Simulation summary

Compound & Symmetry & System & Method & Computed smallest direct gap [eV] \\
\hline
Cs2TlAs & P21/m & (010) surface, 9.9 Å film & SCAN & 0.702 \\
KHBr$_2$(100) slab & I4/mcm & slab thickness = 7.3 Å & HISS+SOC & 6.171 \\
In3Ga3S2Te4 & Cm & sheet, 1 layer & HSE06+D3 & 2.058 \\
VMnAl$_2$ intermetallic & F$\bar{4}$3m & - & r²SCAN+rVV10 & 0.555 \\
alpha-thorium chloride(110) slab & - & slab thickness = 9.1 Å & HSE06 hybrid DFT & 5.679 \\
Ga$_3$Al$_2$P$_4$Sb(010) slab & Imm2 & slab thickness = 4.0 Å & r²SCAN+rVV10 & 1.216 \\
MgSnSi$_2$O$_6$ & R3 & 2D sheet, 1 ML & PBEsol+D3(BJ) & 3.987 \\
LaPbSbO$_6$(11$\bar{2}$0) slab & P312 & slab thickness = 10.9 Å & r2SCAN meta-GGA & 2.134 \\